Relaxed structures from a DFT study of interstitial Ru in Ga7AlAs8 (F-43m)

They can include metastable forms and reference structures, such as a clean host or a free molecule. Learned potentials proposed many of the starting structures, and made any amorphous part.

A periodic cell (Al4As32Ga28Ru, charge +2), relaxed in r2SCAN:
65
Lattice="0 11.3396 0 -11.3396 0 0 0 0 11.3396" pbc="T T T"
As -7.155 1.365 1.367
As -1.41 1.415 1.393
As -4.275 4.248 1.437
As -9.927 4.26 1.411
As -7.105 7.114 1.387
As -1.38 7.141 1.36
As -9.93 9.927 1.401
As -4.263 9.929 1.41
Ga -5.765 2.752 2.725
Ga -2.763 5.778 2.742
Ga -2.82 0.011 2.794
Ga -0.009 2.825 2.8
Ga -8.504 5.707 2.793
Ga -11.33 8.532 2.831
Ga -5.695 8.506 2.8
Ga -8.54 11.331 2.841
As -4.261 1.453 4.232
As -7.055 4.268 4.233
Ru -4.244 4.296 4.22
As -9.928 7.087 4.245
As -7.091 9.925 4.247
As -1.436 9.931 4.242
As -9.941 1.432 4.257
As -1.458 4.248 4.255
As -4.292 7.058 4.272
Ga -5.693 0.015 5.675
Ga -8.498 2.827 5.675
Ga -2.757 2.751 5.74
Al -5.761 5.742 5.736
Ga -0.015 5.7 5.677
Ga -8.523 8.521 5.668
Ga -2.819 8.503 5.678
Al 0.001 11.327 5.665
As -4.26 4.268 7.031
As -7.107 1.409 7.088
As -1.39 1.371 7.131
As -9.933 4.257 7.07
As -7.143 7.123 7.125
As -1.405 7.113 7.089
As -9.928 9.93 7.083
As -4.265 9.925 7.071
Ga -8.521 0 8.502
Ga -11.335 2.844 8.508
Ga -5.691 2.826 8.476
Ga -8.533 5.676 8.515
Ga -2.821 5.705 8.477
Ga -11.333 8.524 8.505
Ga -5.682 8.52 8.503
Ga -2.859 11.333 8.518
As -9.933 1.419 9.912
As -4.273 1.433 9.921
As -7.087 4.255 9.912
As -1.438 4.262 9.905
As -9.938 7.098 9.92
As -4.264 7.083 9.908
As -7.099 9.93 9.904
As -1.422 9.931 9.914
Ga 0.001 0 11.322
Ga -8.527 2.841 11.312
Ga -2.818 2.823 11.332
Al -11.334 5.665 11.312
Ga -5.698 5.699 11.335
Ga -8.517 8.524 11.309
Ga -2.851 8.529 11.307
Al -5.684 11.327 11.315

A periodic cell (Al4As32Ga28Ru, charge +4), relaxed in r2SCAN:
65
Lattice="0 11.3396 0 -11.3396 0 0 0 0 11.3396" pbc="T T T"
Al -5.654 0.009 0.004
As -4.218 4.266 1.24
As -7.11 1.413 1.393
As -9.965 4.227 1.371
As -1.42 7.111 1.37
As -4.219 9.955 1.381
As -1.364 1.369 1.47
As -9.92 9.914 1.452
As -6.697 6.675 1.799
Ga -8.495 0.009 2.839
Ga -5.655 2.683 2.831
Ga -11.295 2.824 2.844
Ga -8.695 5.673 2.822
Ga -2.663 5.67 2.846
Ga -0.039 8.508 2.829
Ga -5.636 8.652 2.834
Ga -2.842 11.333 2.841
Ru -5.25 5.218 3.199
As -9.908 1.398 4.255
As -4.238 1.389 4.293
As -1.386 4.212 4.27
As -7.249 4.314 4.257
As -9.977 7.126 4.26
As -4.259 7.181 4.259
As -7.11 9.939 4.256
As -1.42 9.924 4.25
Ga -8.506 8.505 5.649
Ga -2.818 2.819 5.684
Ga -11.297 5.635 5.662
Al -11.32 11.321 5.678
Ga -5.658 11.299 5.667
Ga -8.496 2.691 5.759
Al -5.657 5.636 5.767
Ga -2.684 8.536 5.792
As -7.024 1.355 7.125
As -1.389 1.408 7.076
As -9.884 4.222 7.06
As -4.237 4.212 7.098
As -1.361 7.009 7.12
As -7.092 7.103 7.062
As -9.904 9.902 7.084
As -4.233 9.913 7.086
Ga -8.484 5.655 8.449
Ga -11.304 2.809 8.488
Ga -5.645 2.817 8.509
Ga -2.836 5.637 8.497
Ga -11.312 8.504 8.497
Ga -5.654 8.499 8.457
Ga -8.51 11.325 8.5
Ga -2.772 11.336 8.501
As -9.897 1.408 9.924
As -4.246 1.39 9.915
As -7.108 4.226 9.866
As -1.398 4.234 9.887
As -9.92 7.013 9.901
As -4.219 7.121 9.854
As -7.032 9.921 9.901
As -1.387 9.905 9.921
Ga -5.648 5.671 11.141
Ga -8.708 8.704 11.101
Ga -2.673 2.689 11.261
Ga -8.5 2.851 11.322
Al -0.03 5.647 11.326
Ga -2.84 8.518 11.309
Ga -11.315 11.335 11.317

A periodic cell (Al4As32Ga28Ru, charge +4, atomic moments summing to 1.7 μB), relaxed in r2SCAN:
65
Lattice="0 11.3396 0 -11.3396 0 0 0 0 11.3396" pbc="T T T"
Ga -8.489 2.805 0.007
Al -11.324 5.643 0.018
Al -5.647 11.309 0.016
As -7.094 1.364 1.404
As -1.395 1.389 1.44
As -4.242 4.124 1.426
As -9.926 4.199 1.405
As -7.162 7.055 1.423
As -1.396 7.083 1.405
As -9.908 9.896 1.437
As -4.205 9.899 1.405
Ru -5.519 5.774 2.725
Ga -5.671 2.69 2.845
Ga -11.312 2.805 2.841
Ga -8.596 5.622 2.843
Ga -2.729 5.676 2.832
Ga -11.311 8.466 2.838
Ga -5.616 8.572 2.832
Ga -8.498 11.325 2.839
Ga -2.823 11.323 2.839
As -7.075 4.217 4.242
As -1.362 9.929 4.221
As -9.907 1.39 4.261
As -4.227 1.37 4.281
As -1.406 4.212 4.266
As -9.92 7.064 4.278
As -7.086 9.892 4.264
As -4.234 7.063 4.388
Ga -8.512 2.784 5.708
Ga -2.822 2.809 5.68
Ga -11.32 5.641 5.677
Ga -8.491 8.476 5.678
Ga -2.68 8.618 5.748
Al -11.306 11.328 5.685
Ga -5.655 11.312 5.68
Al -5.675 5.618 5.761
As -7.068 1.387 7.095
As -1.395 1.402 7.082
As -9.909 4.227 7.097
As -4.231 4.204 7.105
As -1.387 7.048 7.1
As -7.095 7.062 7.1
As -9.893 9.9 7.084
As -4.251 9.903 7.106
Ga -11.309 2.8 8.496
Ga -5.643 2.799 8.504
Ga -2.829 5.645 8.491
Ga -8.497 5.653 8.505
Ga -11.297 8.509 8.5
Ga -5.655 8.454 8.494
Ga -8.493 11.328 8.494
Ga -2.78 11.333 8.5
As -9.897 1.396 9.924
As -4.25 1.38 9.926
As -7.083 4.211 9.926
As -1.37 4.264 9.888
As -9.914 7.04 9.93
As -4.204 7.086 9.92
As -7.028 9.924 9.886
As -1.381 9.908 9.918
Ga -2.683 2.743 11.206
Ga -5.626 5.662 11.238
Ga -8.55 8.611 11.201
Ga -2.788 8.503 11.327
Ga -11.307 11.33 11.321

A periodic cell (Al4As32Ga28Ru, charge +4, atomic moments summing to 3.2 μB), relaxed in r2SCAN:
65
Lattice="0 11.3396 0 -11.3396 0 0 0 0 11.3396" pbc="T T T"
As -7.09 1.372 1.393
As -1.384 1.379 1.439
As -9.918 4.206 1.397
As -4.217 4.182 1.394
As -7.107 7.076 1.401
As -1.381 7.086 1.388
As -9.916 9.909 1.434
As -4.207 9.914 1.39
Ga -5.645 2.696 2.825
Ga -11.305 2.813 2.837
Ga -8.593 5.652 2.828
Ga -2.687 5.668 2.839
Ga -11.314 8.478 2.835
Ga -5.619 8.603 2.842
Ga -8.486 11.327 2.836
Ga -2.816 11.322 2.837
Ru -5.618 5.665 2.862
As -9.915 1.381 4.243
As -1.379 9.915 4.231
As -4.223 1.374 4.274
As -7.11 4.184 4.251
As -1.394 4.204 4.267
As -9.921 7.075 4.274
As -4.183 7.108 4.289
As -7.091 9.901 4.263
Ga -2.817 2.807 5.681
Ga -11.315 5.643 5.673
Al -5.646 5.647 5.727
Ga -8.491 8.485 5.68
Al -11.313 11.319 5.686
Ga -5.655 11.319 5.673
Ga -8.576 2.723 5.766
Ga -2.674 8.622 5.804
As -7.056 1.384 7.101
As -1.398 1.397 7.079
As -9.914 4.241 7.103
As -4.228 4.216 7.085
As -1.382 7.039 7.11
As -7.082 7.067 7.079
As -9.897 9.9 7.083
As -4.261 9.91 7.112
Ga -11.316 2.795 8.501
Ga -5.638 2.82 8.504
Ga -2.828 5.644 8.501
Ga -8.473 5.657 8.502
Ga -11.29 8.508 8.511
Ga -5.656 8.461 8.503
Ga -8.496 11.32 8.503
Ga -2.782 11.338 8.509
As -9.906 1.388 9.921
As -4.249 1.389 9.917
As -7.089 4.206 9.912
As -1.382 4.247 9.894
As -9.905 7.04 9.918
As -4.214 7.079 9.916
As -7.05 9.909 9.897
As -1.391 9.9 9.915
Ga -2.691 2.728 11.241
Ga -5.645 5.648 11.242
Ga -8.562 8.59 11.246
Ga -8.493 2.802 11.334
Al -11.318 5.643 11.338
Ga -2.798 8.498 11.326
Ga -11.314 11.322 11.326
Al -5.648 11.313 11.335

A periodic cell (Al4As32Ga28Ru, atomic moments summing to 1.8 μB), relaxed in r2SCAN:
65
Lattice="0 11.3396 0 -11.3396 0 0 0 0 11.3396" pbc="T T T"
As -7.114 1.389 1.395
As -1.41 1.414 1.411
As -9.916 4.25 1.412
As -4.242 4.257 1.379
As -7.088 7.091 1.409
As -1.393 7.111 1.392
As -9.922 9.921 1.415
As -4.252 9.92 1.411
Ga -11.324 2.822 2.825
Ga -5.708 2.784 2.772
Ga -8.502 5.678 2.825
Ga -2.789 5.72 2.791
Ga -11.329 8.509 2.841
Ga -5.674 8.506 2.828
Ga -8.514 11.332 2.845
Ga -2.821 11.331 2.821
As -4.244 1.381 4.245
Ru -4.239 4.244 4.248
As -1.377 4.255 4.243
As -9.926 1.406 4.261
As -7.1 4.262 4.253
As -9.917 7.089 4.255
As -4.264 7.103 4.264
As -7.089 9.92 4.254
As -1.412 9.919 4.251
Ga -8.503 2.829 5.669
Ga -2.769 2.781 5.711
Ga -11.331 5.676 5.678
Al -5.706 5.698 5.707
Ga -8.506 8.508 5.67
Ga -2.827 8.505 5.673
Al -11.335 11.323 5.668
Ga -5.673 11.335 5.674
As -7.088 1.414 7.086
As -1.392 1.387 7.116
As -9.918 4.25 7.089
As -4.254 4.261 7.1
As -7.106 7.103 7.107
As -1.408 7.092 7.089
As -9.918 9.923 7.089
As -4.251 9.92 7.089
Ga -11.331 2.842 8.509
Ga -5.67 2.828 8.502
Ga -8.512 5.67 8.512
Ga -2.825 5.677 8.5
Ga -11.331 8.505 8.506
Ga -5.667 8.508 8.505
Ga -8.5 11.338 8.503
Ga -2.846 11.332 8.515
As -9.921 1.414 9.919
As -4.261 1.407 9.927
As -7.088 4.25 9.918
As -1.414 4.252 9.918
As -9.929 7.082 9.931
As -4.252 7.088 9.918
As -7.087 9.919 9.92
As -1.413 9.921 9.921
Ga -11.336 -0.001 11.336
Ga -8.508 2.839 11.329
Ga -2.825 2.822 11.326
Al -11.335 5.655 11.337
Ga -5.677 5.676 11.331
Ga -8.506 8.505 11.334
Ga -2.84 8.511 11.328
Al -5.669 11.325 11.335

A periodic cell (Al4As32Ga28Ru, charge +1, atomic moments summing to 0.9 μB), relaxed in r2SCAN:
65
Lattice="0 11.3396 0 -11.3396 0 0 0 0 11.3396" pbc="T T T"
As -7.14 1.389 1.377
As -1.407 1.424 1.391
As -9.925 4.261 1.393
As -4.262 4.255 1.399
As -7.108 7.095 1.394
As -1.395 7.13 1.378
As -9.928 9.927 1.403
As -4.267 9.927 1.423
Ga -5.779 2.817 2.747
Ga -2.831 0.035 2.799
Ga -11.315 2.821 2.802
Ga -8.525 5.694 2.809
Ga -2.748 5.703 2.76
Ga -5.682 8.474 2.814
Ga -0.003 8.535 2.832
Ga -8.518 11.327 2.837
As -4.258 1.487 4.233
Ru -4.26 4.275 4.239
As -1.359 4.265 4.232
As -9.924 7.115 4.242
As -7.067 9.928 4.243
As -1.458 9.93 4.241
As -9.941 1.398 4.251
As -7.14 4.269 4.254
As -4.293 7.021 4.275
Ga -5.681 0.043 5.665
Ga -8.534 2.82 5.67
Ga -2.732 2.824 5.717
Ga -11.321 5.698 5.673
Al -5.781 5.699 5.728
Ga -8.511 8.535 5.662
Ga -2.834 8.477 5.668
Al -0.02 11.323 5.66
As -7.111 1.421 7.085
As -1.402 1.392 7.116
As -9.931 4.257 7.085
As -4.273 4.277 7.064
As -7.138 7.125 7.115
As -1.406 7.098 7.083
As -9.935 9.934 7.079
As -4.265 9.926 7.058
Ga -8.519 0.002 8.498
Ga -5.682 2.827 8.485
Ga -0.002 2.849 8.507
Ga -8.525 5.674 8.512
Ga -2.831 5.697 8.484
Ga -11.336 8.514 8.501
Ga -5.682 8.526 8.498
Ga -2.858 11.332 8.503
As -9.931 1.424 9.909
As -4.274 1.412 9.919
As -7.082 4.26 9.908
As -1.441 4.26 9.906
As -9.943 7.085 9.921
As -4.262 7.101 9.909
As -7.103 9.928 9.912
As -1.421 9.93 9.909
Ga -11.338 0.002 11.321
Ga -2.831 2.822 11.32
Ga -8.516 2.85 11.307
Ga -5.687 5.693 11.328
Al -0.011 5.662 11.319
Ga -8.521 8.51 11.318
Ga -2.847 8.529 11.321
Al -5.686 11.326 11.329

A periodic cell (Al4As32Ga28Ru, charge +3, atomic moments summing to 0.9 μB), relaxed in r2SCAN with forces of up to 0.11 eV/Å left:
65
Lattice="0 11.3396 0 -11.3396 0 0 0 0 11.3396" pbc="T T T"
Ga -8.502 2.827 -0.001
Ga -2.841 8.519 0.002
Al -5.684 11.328 0.016
As -1.433 1.251 1.425
As -7.145 1.372 1.405
As -9.893 4.295 1.372
As -7.082 7.074 1.438
As -1.401 7.101 1.378
As -9.916 9.886 1.441
As -4.29 9.886 1.412
As -4.376 4.152 1.508
Ru -2.458 3.077 2.617
Ga -11.214 2.88 2.78
Ga -8.502 5.667 2.841
Ga -2.798 5.744 2.783
Ga -5.675 8.488 2.844
Ga -0.036 8.511 2.836
Ga -8.517 11.315 2.845
Ga -5.853 2.774 2.889
Ga -2.904 11.242 2.869
As -4.276 1.431 4.23
As -9.908 7.119 4.219
As -9.936 1.411 4.255
As -7.144 4.26 4.292
As -4.256 7.057 4.261
As -7.089 9.911 4.256
As -1.432 9.907 4.269
As -1.427 4.245 4.436
Al -0.024 0.002 5.663
Ga -8.518 2.823 5.69
Al -5.681 5.649 5.675
Ga -11.203 5.78 5.747
Ga -8.499 8.517 5.677
Ga -2.841 8.497 5.675
Ga -5.684 11.32 5.687
Ga -2.906 2.793 5.765
As -7.091 1.408 7.094
As -1.432 1.395 7.1
As -9.913 4.228 7.122
As -4.289 4.253 7.118
As -7.083 7.089 7.075
As -1.425 7.096 7.096
As -9.927 9.937 7.068
As -4.259 9.911 7.094
Ga -5.677 2.823 8.516
Ga -0.037 2.832 8.495
Ga -8.476 5.693 8.505
Ga -2.84 5.664 8.486
Ga -11.298 8.515 8.494
Ga -5.685 8.507 8.498
Ga -8.501 11.329 8.491
Ga -2.841 11.33 8.511
As -9.91 1.448 9.887
As -4.261 1.403 9.947
As -7.079 4.228 9.934
As -1.404 4.288 9.905
As -9.902 7.095 9.912
As -4.225 7.103 9.902
As -7.084 9.928 9.915
As -1.426 9.912 9.914
Ga -11.205 11.262 11.23
Ga -2.802 2.88 11.262
Al -11.323 5.692 11.312
Ga -5.692 5.748 11.261
Ga -8.48 8.504 11.316

A periodic cell (Al4As32Ga28Ru, charge -2), relaxed in r2SCAN:
65
Lattice="0 11.3396 0 -11.3396 0 0 0 0 11.3396" pbc="T T T"
Al -0.046 5.631 0.032
Ga -8.466 8.444 0.037
Ga -11.292 11.304 0.012
As -3.936 4.381 1.183
As -7.146 1.365 1.333
As -9.928 4.249 1.432
As -1.393 7.154 1.413
As -9.879 9.895 1.44
As -4.239 9.923 1.417
As -1.37 1.351 1.466
As -7.039 7.032 1.472
Ga -5.668 2.681 2.678
Ga -8.51 0.01 2.857
Ga -11.312 2.823 2.872
Ga -8.538 5.667 2.899
Ga -2.69 5.755 2.896
Ga -11.337 8.536 2.856
Ga -5.664 8.544 2.866
Ga -2.793 11.269 2.883
Ru -4.976 4.856 3.332
As -4.306 1.287 4.187
As -9.931 1.381 4.294
As -1.318 4.272 4.293
As -9.956 7.107 4.278
As -4.287 7.19 4.33
As -7.109 9.935 4.274
As -1.372 9.912 4.325
As -7.188 4.326 4.375
Ga -3.602 3.536 4.875
Ga -8.478 2.777 5.697
Ga -11.269 5.628 5.745
Al -5.708 5.714 5.746
Ga -8.531 8.517 5.683
Ga -2.775 8.461 5.73
Ga -5.629 11.279 5.699
Al -0.05 0.057 5.785
As -1.531 1.561 6.938
As -7.048 1.376 7.112
As -9.88 4.195 7.145
As -4.28 4.306 7.138
As -7.121 7.138 7.124
As -9.926 9.93 7.112
As -4.191 9.906 7.119
As -1.373 7.036 7.154
Ga -2.708 0.05 8.42
Ga -0.053 2.749 8.432
Ga -5.631 2.822 8.511
Ga -8.492 5.665 8.527
Ga -5.653 8.52 8.497
Ga -8.494 11.325 8.534
Ga -2.807 5.614 8.566
Ga -11.306 8.495 8.555
As -4.233 1.334 9.877
As -9.932 1.415 9.91
As -7.067 4.241 9.932
As -1.386 4.165 9.938
As -4.245 7.099 9.904
As -7.078 9.894 9.947
As -1.404 9.925 9.932
As -9.924 7.042 9.979
Ga -2.802 2.669 11.319
Ga -8.537 2.845 11.312
Ga -5.609 5.639 11.33
Ga -2.839 8.512 11.325
Al -5.657 11.315 11.323

A periodic cell (Al4As32Ga28Ru, charge -1, atomic moments summing to 0.8 μB), relaxed in r2SCAN with forces of up to 0.12 eV/Å left:
65
Lattice="0 11.3396 0 -11.3396 0 0 0 0 11.3396" pbc="T T T"
Al -11.331 5.65 0.032
Ga -8.451 8.448 0.025
Ga -11.286 11.294 0.008
As -7.149 1.391 1.328
As -4.093 4.278 1.253
As -9.922 4.239 1.449
As -1.395 7.147 1.379
As -9.875 9.879 1.429
As -4.225 9.938 1.413
As -1.361 1.351 1.456
As -7.039 7.031 1.47
Ga -5.64 2.671 2.675
Ga -2.7 5.666 2.793
Ga -11.333 8.514 2.845
Ga -5.644 8.541 2.836
Ga -8.493 11.331 2.837
Ga -11.309 2.799 2.877
Ga -8.541 5.671 2.886
Ga -2.778 11.274 2.873
Ru -5.158 4.897 3.473
As -4.291 1.303 4.181
As -9.908 1.363 4.28
As -1.371 4.24 4.268
As -9.96 7.096 4.275
As -4.239 7.158 4.261
As -7.094 9.913 4.255
As -1.364 9.902 4.304
As -7.253 4.359 4.465
Ga -3.663 3.553 4.931
Ga -8.516 2.744 5.743
Ga -11.304 5.622 5.714
Ga -8.541 8.528 5.669
Ga -2.763 8.463 5.712
Ga -5.643 11.284 5.677
Al -0.038 0.045 5.763
Al -5.652 5.743 5.832
As -1.518 1.554 6.945
As -7.036 1.37 7.122
As -9.899 4.214 7.135
As -1.366 7.044 7.142
As -7.123 7.167 7.12
As -9.919 9.939 7.114
As -4.208 9.893 7.089
As -4.262 4.31 7.196
Ga -2.724 0.042 8.415
Ga -5.637 2.82 8.533
Ga -0.045 2.753 8.45
Ga -8.481 5.666 8.508
Ga -11.288 8.492 8.542
Ga -5.652 8.529 8.51
Ga -8.48 11.317 8.54
Ga -2.773 5.637 8.579
As -9.931 1.4 9.907
As -4.218 1.362 9.902
As -7.07 4.249 9.928
As -4.229 7.103 9.907
As -1.388 9.928 9.91
As -1.357 4.202 9.954
As -9.897 7.05 9.959
As -7.062 9.906 9.959
Ga -2.749 2.711 11.314
Ga -8.548 2.856 11.299
Ga -5.621 5.665 11.313
Ga -2.833 8.537 11.31
Al -5.643 11.335 11.333

A periodic cell (Al4As32Ga28Ru, charge -1, atomic moments summing to 0.8 μB), relaxed in r2SCAN with forces of up to 0.10 eV/Å left:
65
Lattice="0 11.3396 0 -11.3396 0 0 0 0 11.3396" pbc="T T T"
Al -5.691 0.001 0.004
Ga -8.576 2.911 0.024
Al -0.033 5.673 -0.001
Ga -5.72 5.753 0.043
As -1.42 1.448 1.394
As -7.071 1.556 1.397
As -4.31 4.282 1.407
As -1.422 7.133 1.383
As -4.289 9.915 1.436
As -9.923 9.95 1.402
As -9.98 4.304 1.456
As -7.121 7.158 1.463
Ga -8.448 0.03 2.779
Ga -2.839 0.012 2.791
Ga -11.337 2.82 2.845
Ga -8.514 5.695 2.846
Ga -2.815 5.679 2.785
Ga -11.336 8.527 2.821
Ga -5.684 2.905 2.895
Ga -5.647 8.503 2.881
As -9.877 1.408 4.224
As -4.245 1.434 4.237
As -1.409 4.264 4.229
As -4.253 7.026 4.248
As -1.418 9.936 4.232
As -7.117 4.299 4.304
As -9.928 7.113 4.258
As -7.074 9.946 4.25
Ga -2.831 2.86 5.642
Ga -2.819 8.454 5.61
Al -11.279 11.327 5.611
Ga -5.658 0.017 5.66
Ga -8.499 2.825 5.681
Ga -11.331 5.673 5.663
Al -5.665 5.661 5.71
Ga -8.487 8.522 5.667
As -1.305 1.469 6.974
As -4.224 9.881 7.006
As -7.05 1.433 7.099
As -4.252 4.222 7.104
As -9.897 4.263 7.086
As -7.051 7.125 7.093
As -1.41 7.073 7.084
As -9.902 9.929 7.086
Ga -2.585 11.21 8.24
Ga -8.471 0.01 8.506
Ga -11.314 2.854 8.505
Ga -8.444 5.668 8.492
Ga -2.837 5.657 8.505
Ga -11.27 8.445 8.495
Ga -5.643 8.55 8.524
Ga -5.538 2.721 8.57
As -4.003 0.849 9.853
As -9.908 1.433 9.919
As -1.422 4.238 9.921
As -9.898 7.027 9.932
As -4.251 7.098 9.925
As -7.105 9.912 9.944
As -1.332 9.876 9.884
As -7.071 4.267 9.996
Ru -5.296 2.449 10.958
Ga -2.879 2.776 11.244
Ga -0.001 0.021 11.324
Ga -8.538 8.507 11.33
Ga -2.855 8.56 11.316

A periodic cell (Al4As32Ga28Ru, charge -1, atomic moments summing to 0.8 μB), relaxed in r2SCAN with forces of up to 0.19 eV/Å left:
65
Lattice="0 11.3396 0 -11.3396 0 0 0 0 11.3396" pbc="T T T"
Ga 0.001 0.004 0.007
Ga -8.503 2.818 0.005
Ga -5.67 5.672 0.042
Ga -2.838 8.48 0.022
Al -5.692 11.297 0.041
Ga -2.855 2.838 0.064
As -7.11 1.394 1.427
As -1.402 1.422 1.432
As -10.002 4.213 1.365
As -7.097 7.142 1.395
As -9.949 9.909 1.427
As -4.32 4.217 1.488
As -1.456 7.054 1.458
As -4.282 9.872 1.451
Ga -8.685 5.792 2.64
Ga -8.525 11.327 2.845
Ga -2.841 11.332 2.788
Ga -0.012 2.826 2.881
Ga -5.855 2.864 2.91
Ga -2.895 5.65 2.89
Ga -5.677 8.462 2.914
Ga -0.062 8.522 2.851
As -7.348 4.551 4.173
As -9.955 1.384 4.27
As -4.119 1.418 4.31
As -1.41 4.261 4.286
As -9.964 7.127 4.251
As -7.081 9.939 4.278
As -1.472 9.927 4.273
As -4.31 7.013 4.351
Ru -5.988 2.809 5.358
Ga -8.522 2.875 5.561
Ga -5.663 0.061 5.662
Ga -2.716 2.778 5.745
Al -5.727 5.453 5.688
Ga -11.325 5.671 5.687
Ga -8.451 8.453 5.677
Ga -2.88 8.493 5.688
Al -0.001 11.289 5.69
As -9.922 4.227 7.096
As -4.206 4.159 7.142
As -7.043 7.022 7.099
As -1.417 7.096 7.094
As -9.9 9.875 7.077
As -4.273 9.936 7.111
As -1.345 1.359 7.166
As -7.04 1.476 7.193
Ga -8.507 5.66 8.509
Ga -2.836 5.671 8.502
Ga -11.333 8.495 8.52
Ga -5.68 8.49 8.515
Ga -8.518 11.335 8.485
Ga -2.835 11.321 8.541
Ga -11.329 2.839 8.553
Ga -5.62 2.813 8.643
As -9.911 1.405 9.936
As -1.461 4.238 9.938
As -9.939 7.062 9.943
As -4.258 7.076 9.936
As -7.099 9.931 9.911
As -4.224 1.36 10.023
As -7.088 4.266 9.967
As -1.416 9.9 9.951
Al -0.064 5.66 11.332
Ga -8.521 8.53 11.317

A periodic cell (Al4As32Ga28Ru, charge -2), relaxed in r2SCAN with forces of up to 0.10 eV/Å left:
65
Lattice="0 11.3396 0 -11.3396 0 0 0 0 11.3396" pbc="T T T"
Ga -5.794 5.7 0.044
Ga -2.867 8.496 0.012
Ga -8.546 8.554 0.017
Ga -0.06 0.048 0.059
As -7.132 1.373 1.349
As -4.136 4.493 1.269
As -9.923 4.275 1.409
As -1.366 7.13 1.399
As -4.265 9.925 1.432
As -1.485 1.47 1.485
As -7.158 7.139 1.48
As -9.955 9.964 1.454
Ga -5.832 2.779 2.783
Ga -8.502 0.009 2.862
Ga -11.311 2.867 2.856
Ga -8.584 5.713 2.888
Ga -2.776 5.833 2.882
Ga -11.329 8.51 2.867
Ga -5.695 8.547 2.881
Ga -2.874 11.32 2.905
Ru -3.643 3.474 3.449
As -7.225 4.217 4.209
As -1.295 4.342 4.242
As -9.929 1.412 4.273
As -9.951 7.125 4.335
As -4.259 7.181 4.293
As -7.133 9.924 4.308
As -1.415 9.907 4.279
As -4.278 1.278 4.378
Al -4.97 4.899 4.888
Ga -8.566 2.875 5.702
Ga -2.878 8.564 5.735
Al -11.33 11.318 5.676
Ga -2.804 2.832 5.758
Ga -0.037 5.717 5.769
Ga -8.451 8.444 5.781
Ga -5.753 11.338 5.757
As -6.936 6.961 6.938
As -1.37 1.406 7.097
As -7.14 1.462 7.137
As -9.924 4.31 7.144
As -9.919 9.926 7.109
As -4.218 4.258 7.153
As -1.469 7.136 7.163
As -4.31 9.936 7.162
Ga -8.444 5.798 8.443
Ga -8.535 0.01 8.549
Ga -2.853 0.036 8.507
Ga -11.332 2.858 8.503
Ga -5.679 2.882 8.524
Ga -5.766 8.436 8.458
Ga -2.891 5.711 8.577
Ga -0.009 8.55 8.556
As -4.268 1.442 9.937
As -7.137 4.295 9.907
As -1.408 4.27 9.908
As -9.928 7.105 9.937
As -7.095 9.922 9.924
As -9.96 1.436 9.957
As -4.338 7.113 9.963
As -1.455 9.96 9.961
Ga -8.516 2.861 11.326
Ga -2.858 2.9 11.33
Al 0 5.674 11.331
Al -5.663 11.321 11.325

A periodic cell (Al4As32Ga28Ru, charge -2), relaxed in r2SCAN with forces of up to 0.14 eV/Å left:
65
Lattice="0 11.3396 0 -11.3396 0 0 0 0 11.3396" pbc="T T T"
Ga -5.686 5.647 0.047
Ga -8.567 8.5 0.044
Al -5.688 0.038 0.063
Ga -2.818 8.512 0.062
As -1.469 1.388 1.4
As -7.11 1.479 1.42
As -9.987 4.203 1.355
As -4.264 4.232 1.433
As -7.131 7.069 1.437
As -1.382 7.085 1.426
As -9.97 9.933 1.432
As -4.305 9.897 1.454
Ga -8.512 0.012 2.794
Ga -0.056 2.806 2.812
Ga -8.583 5.61 2.781
Ga -2.846 5.683 2.809
Ga -2.885 11.327 2.849
Ga -5.701 2.864 2.883
Ga -5.722 8.465 2.897
Ga -0.011 8.515 2.881
As -10.009 1.341 4.206
As -1.503 4.196 4.216
As -10.007 6.982 4.216
As -4.321 1.38 4.281
As -7.211 4.216 4.252
As -4.304 6.991 4.261
As -7.182 9.916 4.251
As -1.494 9.887 4.286
Ga -8.616 2.754 5.644
Ga -2.904 2.812 5.673
Ga -0.085 5.589 5.654
Al -5.812 5.662 5.749
Ga -2.936 8.447 5.693
Ga -8.585 8.478 5.729
Ga -5.733 11.272 5.702
Al -0.072 11.314 5.672
Ru -8.222 6.062 6.008
As -6.551 7.661 6.855
As -9.894 4.29 7.023
As -7.122 1.414 7.089
As -1.432 1.442 7.074
As -4.298 4.259 7.079
As -1.44 7.075 7.091
As -9.968 9.944 7.096
As -4.267 9.926 7.158
Ga -8.271 5.895 8.377
Ga -8.53 0.003 8.506
Ga -2.829 0.028 8.485
Ga -5.69 2.844 8.509
Ga -11.329 2.891 8.451
Ga -2.873 5.668 8.498
Ga -0.003 8.493 8.514
Ga -5.638 8.587 8.791
As -9.951 1.431 9.895
As -4.278 1.406 9.926
As -7.086 4.313 9.898
As -1.439 4.261 9.904
As -9.88 7.084 9.896
As -1.441 9.92 9.921
As -4.215 7.064 10.027
As -7.156 9.998 10.044
Ga -0.019 0.002 11.317
Ga -2.859 2.835 11.319
Ga -8.516 2.858 11.283
Al 0 5.68 11.296
